Calculated properties

Compound  Symmetry  Case  Functional  Density of states within about 0.4 eV of the Fermi level [states/eV per atom]
Si$_7$C  Pm  Si-site P (site 5 of 7), 7.14% P  DFT-HSE06  0.165
Ti$_2$TaNbC$_4$  Pmmm  -  OFR2  0.283